DFT results

Task: estimate the one-shot HSE06 on r2SCAN+rVV10 orbitals and geometries result for a freestanding HfO2 membrane with (111) faces and 5 cation layers, derived from the polar oIII polymorph (Pca2_1) (polarization along c, NH substituted for O on both surfaces, 4 per surface per 45 Å² cell) (remark: not checked against measurements).
Answer: energy of the crystal that it was cut from relative to the bulk monoclinic (P21/c) phase 71.9 meV per cation

Q: What does one-shot HSE06 on r2SCAN+rVV10 orbitals and geometries give for a free-standing (111) film of 5 cation layers cut from polar orthorhombic (Pca21) ZrO2 (polar axis c, with 1 × (O replaced by 2 Cl) on each face per 46 Å² cell) (remark: not checked against measurements)?
A: The energy of the crystal that it was cut from relative to the bulk monoclinic (P21/c) phase is 62.4 meV per cation.

Task: estimate the r2SCAN on r2SCAN+rVV10 geometries result for a freestanding Hf0.5Zr0.5O2 membrane with (011) faces and 8 cation layers, derived from the polar oIII polymorph (Pca2_1) (c as the polar axis, Hf layers alternating with Zr layers, each surface carrying 1 adsorbed HF per 37 Å²) (remark: not checked against measurements).
Answer: energy of the crystal that it was cut from relative to the bulk monoclinic (P21/c) phase 54.6 meV per cation